Computed values

[transition-state theory on rev-vdW-DF2//r²SCAN+rVV10 (no better than guessing on published processes)] clean W(110) vs. a-Si3N4 bearing 4.3 NH2/nm² and 4.3 NH/nm², initial uptake of WCl5 after the inhibitor acetylacetone (enol) (100 Pa; a full layer wherever it stays), precursor partial pressure 10 Pa (remark: this method missed its lab check on sticking probabilities; first steps on ideal surfaces, not a film's selectivity; one patch of a glass that a learned potential made; the limits are for a further step that takes 1 s or no time; the slab has a lower form; this approach missed its lab check on selectivity; uptake on W(110) is rough): lower limit of the common logarithm of the W(110)-to-Si3N4 uptake-rate ratio at 250 °C = -12.5, lower limit of the common logarithm of the W(110)-to-Si3N4 uptake-rate ratio at 400 °C = -13.6, lower limit of the common logarithm of the W(110)-to-Si3N4 uptake-rate ratio at 550 °C = -14.3, upper estimate of log10 of the uptake rate on W(110) relative to Si3N4 at 250 °C = -9.9, upper estimate of log10 of the uptake rate on W(110) relative to Si3N4 at 400 °C = -8.6, upper estimate of log10 of the uptake rate on W(110) relative to Si3N4 at 550 °C = -7.7